{"compound": "ordered AlAs₀.₂₅Sb₀.₇₅(112̄0) surface", "space_group": "P3m1, No. 156", "system": "d_slab = 10.6 Å", "method": "HSEsol", "electron affinity [eV]": 3.78}
{"compound": "InSb2S4F", "system": "Ge substituting for Sb (5-fold site) in a sheet, 1 in 8", "method": "EV93", "remark": "doubtful", "electron affinity [eV]": 4.50}
{"compound": "KTlI₂(112̄0) surface", "space_group": "R3̄m, No. 166", "system": "d_slab = 12.3 Å", "method": "HSEsol", "electron affinity [eV]": 2.23}
{"compound": "InGaAsSb", "space_group": "P3m1", "system": "(11-20) surface, 8.6 Å film", "method": "GGA-PBEsol", "electron affinity [eV]": 3.89}
{"compound": "CsClF₆(112̄0) surface", "space_group": "R3̄, No. 148", "system": "d_slab = 11.8 Å", "method": "GGA-PBEsol", "electron affinity [eV]": 4.65}
{"compound": "Ca4InSb", "space_group": "P4/mmm", "system": "(101) surface, 8.6 Å film", "method": "HSE", "remark": "doubtful: this k-mesh is coarse for a metal", "electron affinity [eV]": 2.13}
{"compound": "SrReF₆(110) surface", "space_group": "Fm3̄m, No. 225", "system": "d_slab = 9.2 Å", "method": "HSE", "electron affinity [eV]": 3.76}
{"compound": "GaAlSe₃", "space_group": "Cmc2₁, No. 36", "system": "sheet, layer number N = 1", "method": "HSE06+D3", "electron affinity [eV]": 3.76}
{"compound": "KAuSe", "space_group": "Cmcm", "system": "(010) surface, 8.1 Å film", "method": "HSE", "electron affinity [eV]": 2.17}
{"compound": "Cu₂ZnO₃(100) surface", "space_group": "Pmmn, No. 59", "system": "d_slab = 3.9 Å", "method": "r2SCAN+rVV10", "electron affinity [eV]": 5.30}
{"compound": "Cs₂KIrH₆(110) surface", "space_group": "Fm3̄m, No. 225", "system": "d_slab = 12.4 Å", "method": "HSE", "electron affinity [eV]": 1.31}
{"compound": "AgZnVO4", "space_group": "I-4", "system": "(100) surface, 12.6 Å film", "method": "HSE", "electron affinity [eV]": 4.15}
{"compound": "ZrSnS4", "space_group": "Pmc21", "system": "sheet, 1 layer", "method": "HLE17", "electron affinity [eV]": 7.51}
{"compound": "AgAt(110) surface", "space_group": "F4̄3m, No. 216", "system": "d_slab = 11.7 Å", "method": "GGA-PBEsol", "remark": "doubtful: the cells may differ in a second way, such as a distortion that only some of them made, so their differences needn't come from the stated change", "electron affinity [eV]": 4.67}
{"compound": "B₅P₂AsSb₂(100) surface", "space_group": "C2, No. 5", "system": "d_slab = 7.7 Å", "method": "SCAN", "electron affinity [eV]": 4.59}
{"compound": "Ga2TeS", "system": "sheet", "method": "HSE", "remark": "doubtful", "electron affinity [eV]": 3.47}
{"compound": "Rb₂CaZn₂Se₄(010) surface", "space_group": "C2/m, No. 12", "system": "d_slab = 8.2 Å", "method": "BEEF-vdW", "electron affinity [eV]": 3.37}
{"compound": "InBP₂(112̄0) surface", "space_group": "P3m1, No. 156", "system": "d_slab = 7.2 Å", "method": "GGA-PBEsol", "electron affinity [eV]": 4.24}
{"compound": "LiLa₂TaO₆(112̄0) surface", "space_group": "R3̄, No. 148", "system": "d_slab = 11.3 Å", "method": "HISS+SOC", "remark": "doubtful: the cells may differ in a second way, such as a distortion that only some of them made, so their differences needn't come from the stated change", "electron affinity [eV]": 2.11}
{"compound": "2H-CdI₂", "system": "sheet, number of layers: 3", "method": "r²SCAN", "electron affinity [eV]": 3.78}
{"compound": "CsRbLa₂O₄(112̄0) surface", "space_group": "P6̄m2, No. 187", "system": "d_slab = 3.7 Å", "method": "HSEsol", "electron affinity [eV]": 0.75}
{"compound": "NaAgF2", "space_group": "R-3m", "system": "(100) surface, 13.6 Å film", "method": "GGA-PBEsol", "electron affinity [eV]": 3.85}
{"compound": "In₃GaSe₃S", "space_group": "Pm, No. 6", "system": "sheet, layer number N = 1", "method": "DFT-LDA", "remark": "doubtful", "electron affinity [eV]": 4.53}
{"compound": "Y₂C(001) surface", "space_group": "Fd3̄m, No. 227", "system": "d_slab = 5.1 Å", "method": "HSE", "remark": "doubtful", "electron affinity [eV]": 2.70}